CHGNet 0.3.0 (machine-learned potential) predicts that ordered Hf0.5Ti0.5N (space group P-6m2, No. 187) (under uniaxial strain of -1% in the [1-100] direction) has an atomic volume of 11 Å³/atom.
DFT-PBE gives a freestanding sheet of HfSTe (remark: doubtful) an E_vac − E_VBM of 5.5 eV.